Computed values

beta-Pb3P2O8, biaxial ε_∥ = +3%, (11-20) plane by rev-vdW-DF2 → E_strained − E_unstrained 4.222 meV/atom, average in-plane stress (tensile positive) 1.758 GPa